Formula; Space group; Case; Theory; Remark; Result; measured
Na₃SeS₂; P4/mmm; -; DFT (PBE); -; electronic DOS in a window of about ±0.2 eV centered on the Fermi energy 0.313 states/eV per atom; -
RuNi2Ga; Fm-3m; -; vdW-DF; -; "electronic DOS in a window of about ±0.2 eV centered on the Fermi energy 1.464 states/eV per atom; average Fermi velocity 1.748 10⁵ m/s; spin polarisation near the Fermi level -46.21 %; largest atomic spin magnetic moment 0.952 Bohr magnetons"; -
In₂SbBr; P6̄m2; on the lattice of In2AsBr; DFT (LDA); -; electronic DOS in a window of about ±0.2 eV centered on the Fermi energy 0.395 states/eV per atom; -
ZrReSi; P6̄2m; -; TPSS; -; electronic DOS in a window of about ±0.2 eV centered on the Fermi energy 0.265 states/eV per atom; -
Sr₂TiRuO₆; I4/m; +1% biaxial strain in the (001) plane, other dimensions held; DFT (PBE); -; "electronic DOS in a window of about ±0.2 eV centered on the Fermi energy 0.249 states/eV per atom; spin polarisation near the Fermi level -82.29 %; largest atomic spin magnetic moment 1.375 Bohr magnetons; strain energy 2.619 meV atom⁻¹; average in-plane stress (tensile positive) 3.704 GPa"; -
SnReSe2Te2; Pm; -; rev-vdW-DF2; -; electronic DOS in a window of about ±0.2 eV centered on the Fermi energy 0.460 states/eV per atom; -
PbAl₂TiO₆; P3̄m1; on the lattice of PbAl2SiO6; PBE+D3(BJ); doubtful; electronic DOS in a window of about ±0.2 eV centered on the Fermi energy 0.184 states/eV per atom; -
CoFe; R3̄m; -; DFT (LDA); -; "electronic DOS in a window of about ±0.2 eV centered on the Fermi energy 1.522 states/eV per atom; average Fermi velocity 2.653 10⁵ m/s; spin polarisation near the Fermi level -6.92 %; largest atomic spin magnetic moment 2.079 Bohr magnetons"; CoFe (Pm-3m): ordered moment = 2.8 μB (for Fe, ordered alloy, approximate, neutron diffraction and magnetization)
L10 MnGa; -; -; DFT (LDA); -; "electronic DOS in a window of about ±0.2 eV centered on the Fermi energy 0.501 states/eV per atom; average Fermi velocity 4.860 10⁵ m/s; spin polarisation near the Fermi level -29.93 %; largest atomic spin magnetic moment 2.230 Bohr magnetons"; -
ZnSnSSe; P4/mmm; -; DFT (PBE); -; "electronic DOS in a window of about ±0.2 eV centered on the Fermi energy 0.232 states/eV per atom; average Fermi velocity 8.045 10⁵ m/s"; -
NiZnO₄; Amm2; -; rev-vdW-DF2; -; electronic DOS in a window of about ±0.2 eV centered on the Fermi energy 0.490 states/eV per atom; -
CuCo₂Ge₂; Pmma; +1.6% biaxial strain in the (100) plane; DFT (PBE); -; "electronic DOS in a window of about ±0.2 eV centered on the Fermi energy 0.583 states/eV per atom; spin polarisation near the Fermi level -10.98 %; largest atomic spin magnetic moment 0.410 Bohr magnetons; strain energy 6.259 meV atom⁻¹; average in-plane stress (tensile positive) 4.752 GPa"; -
BiSbTe₃; Cm; -; DFT (LDA); doubtful; electronic DOS in a window of about ±0.2 eV centered on the Fermi energy 0.056 states/eV per atom; -
Se; Pm3̄m; started as Pm-3m; r²SCAN+D4; -; "electronic DOS in a window of about ±0.2 eV centered on the Fermi energy 0.461 states/eV per atom; average Fermi velocity 16.76 10⁵ m/s"; -
PbCaRuO₄; I4mm; -; DFT (PBEsol); -; electronic DOS in a window of about ±0.2 eV centered on the Fermi energy 0.460 states/eV per atom; -
Ag; R3̄m; -; DFT (LDA); -; "electronic DOS in a window of about ±0.2 eV centered on the Fermi energy 0.284 states/eV per atom; average Fermi velocity 12.98 10⁵ m/s"; -
hcp Ir; -; -; DFT (PBE); -; "electronic DOS in a window of about ±0.2 eV centered on the Fermi energy 1.236 states/eV per atom; average Fermi velocity 5.226 10⁵ m/s"; -
Na₆SiSe; P6̄m2; -; DFT (LDA); -; electronic DOS in a window of about ±0.2 eV centered on the Fermi energy 0.266 states/eV per atom; -
RuCoAl₂; P4/mmm; -0.8% biaxial strain in the (001) plane; DFT (PBEsol); -; "electronic DOS in a window of about ±0.2 eV centered on the Fermi energy 0.559 states/eV per atom; average Fermi velocity 3.971 10⁵ m/s; strain energy 1.829 meV atom⁻¹; average in-plane stress (tensile positive) -2.781 GPa"; -
NbO₂; -; isolated sheet; DFT (PBE); -; electronic DOS in a window of about ±0.2 eV centered on the Fermi energy 0.773 states/eV per atom; -
MoReTe₄; P6̄m2; at 0.5 GPa; DFT (LDA); -; "electronic DOS in a window of about ±0.2 eV centered on the Fermi energy 0.666 states/eV per atom; spin polarisation near the Fermi level 6.04 %; largest atomic spin magnetic moment 0.174 Bohr magnetons"; -
HfNbN₂; P6̄m2; -; LDA+SOC; -; "electronic DOS in a window of about ±0.2 eV centered on the Fermi energy 0.344 states/eV per atom; average Fermi velocity 4.540 10⁵ m/s"; -
NaGaSSe; -; sheet; DFT (PBE); -; electronic DOS in a window of about ±0.2 eV centered on the Fermi energy 1.438 states/eV per atom; -
Mn₂FeNi₃; Pmmm; -3% uniaxial strain along [100]; DFT (PBE); -; "electronic DOS in a window of about ±0.2 eV centered on the Fermi energy 1.200 states/eV per atom; spin polarisation near the Fermi level 27.63 %; largest atomic spin magnetic moment 2.304 Bohr magnetons"; -